DFT results

clean α-quartz SiO2(0001), its surface capped by siloxane (Si-O-Si) bridges, band of the rock of CH3 bonded to N (the 3rd highest in wavenumber of 4 such; one mode per cell) at the reacting site after the step SiMe3(NMe2) → SiMe3* + NMe2*, 1.4 nm² cell by DFT (PBEsol) (remark: not checked against measurements; the product may have lower forms) -> integrated IR absorption intensity per cell, polarised along the surface normal 0.2 km/mol